Computed values

| formula | method | remark | enthalpic barrier at 298 K from infinitely separated reactants along the singlet reaction path [kJ/mol] |
|---|---|---|---|
| addition WOCl4(g) + SiH2Cl2(g) → W(SiH2ClO)Cl5(g) | PBE0-D3(BJ)//ωB97X-D3(BJ) | not checked against measurements | 78.4 |